r²SCAN run on B19 MoIr (Pmma), v_Mo⁰ defect, molybdenum-rich environment finished: unrelaxed formation energy E_f = 3.57 eV, Δμ_tot = 0.0 μB
r²SCAN with HSE06 band edges run on sinoite (Si2ON2), Sb_Si defect (remark: further charges may be stable) finished: 300 K emission peak width (FWHM) for capture of a CBM electron by the 0 charge state = 0.76 eV
r²SCAN+rVV10 run on TlF (Pbcm), (201) surface, ending in Tl over F, Tl and F, from the bulk band edges finished: ionization energy = 5.93 eV
r²SCAN with HSE06 band edges run on Al1 O6 Sb1 Sn1 (P-31c), v_O defect, at the defect's most favorable μ limit (remark: further charges may be stable) finished: formation energy with the Fermi level at midgap = 1.22 eV
r²SCAN+rVV10 with HSE06 band edges run on In1 S1 (R3m), Se_S defect, Wyckoff position 3a at (0, 0, 0.5), chemical potentials most favourable to the defect finished: formation energy at the VBM for charge state 0 = 0.04 eV
PBE0 run on h-BN, Al_B defect (remark: some electrons of Al_B(-2) may be the host's own) finished: (0/2−) transition level above the valence band = 5.55 eV
r²SCAN run on Rb2Pb4O7 (P-1), (001) surface, ending in 2 O over Pb2O, from the bulk band edges finished: ionization energy = 5.31 eV
r²SCAN run on Mg7 Ru1 Y3 (P63/mmc), Ca as a dilute alloying solute (remark: it replaces Mg) finished: enthalpy of dissolution per solute atom at saturation = -0.05 eV, ΔV on adding the solute = 12.1 Å³ per solute atom
r²SCAN run on D023 HfAl3, (101) face, top layer half a plane of Al, then Al, Al and Hf finished: change in distance of the outermost Al atoms from the slab midplane on relaxation = 0.02 Å
r²SCAN+rVV10 run on Pb0.733La0.267S (Fm-3m), random alloy (remark: The cell didn't keep the structure that is given, since its atoms lie 0.37 Å (rms) from their sites and it was strained by 5%, so its values are those of a distorted form) finished: E_f = -1.13 eV/atom
HSE run on orthorhombic CaZrO3, Cl_O defect, 4c site (0.46, 0.25, 0.61) (remark: further charges may be stable) finished: (+/0) donor level above the valence band = 5.66 eV, donor ionization energy (+/0) = 0.00 eV
HSE run on chalcopyrite ZnGeP2 (I-42d), Ge vacancy (remark: further charges may be stable) finished: (2+/+) double donor level above the valence band = 0.26 eV, (2+/+) double donor level below the conduction band = 1.63 eV, (+/0) donor level above the valence band = 0.33 eV, donor ionization energy (+/0) = 1.56 eV, (0/2−) transition level above the valence band = 1.72 eV, (0/2−) transition level below the conduction band = 0.17 eV